Simulation summary

Ru (P63/mmc), cleavage through a sheet of Au on Ru sites in the (0001) plane, 3.95 Au per nm² or 1 per 4 primitive cells of the plane, neutral cell, cut between atomic planes 2.13 Å apart
functional: r2SCAN
rigid-body separation energy E_sep at a crack opening of 0.25 Å: 0.427 J m⁻²
rigid-body separation energy E_sep at a crack opening of 0.45 Å: 1.058 J m⁻²
rigid-body separation energy E_sep at a crack opening of 0.51 Å: 1.260 J m⁻²
rigid-body separation energy E_sep at a crack opening of 0.65 Å: 1.727 J m⁻²
rigid-body separation energy E_sep at a crack opening of 0.9 Å: 2.500 J m⁻²
rigid-body separation energy E_sep at a crack opening of 1.4 Å: 3.641 J m⁻²

cubic strontium fluoride (Fm-3m, cubic), brittle cleavage parallel to the (211) crystallographic plane, fluorite phase, cleavage across a 1.18 Å interlayer gap, exposing strontium and fluorine on each face
functional: r2SCAN
rigid-body separation energy E_sep at a crack opening of 0.15 Å: 0.052 J m⁻²
rigid-body separation energy E_sep at a crack opening of 0.3 Å: 0.174 J m⁻²
rigid-body separation energy E_sep at a crack opening of 0.45 Å: 0.334 J m⁻²
rigid-body separation energy E_sep at a crack opening of 0.6 Å: 0.511 J m⁻²
rigid-body separation energy E_sep at a crack opening of 0.68 Å: 0.607 J m⁻²
rigid-body separation energy E_sep at a crack opening of 0.8 Å: 0.750 J m⁻²

Rh (Fm-3m), cleavage through a sheet of Ni on Rh sites in the (111) plane, 4.0 Ni per nm² or 1 per 4 primitive cells of the plane, neutral cell, cut between atomic planes 2.19 Å apart
functional: r2SCAN
remark: r2SCAN probably overstates the clean faces' magnetism
unrelaxed cleavage energy at full separation: 4.495 J m⁻²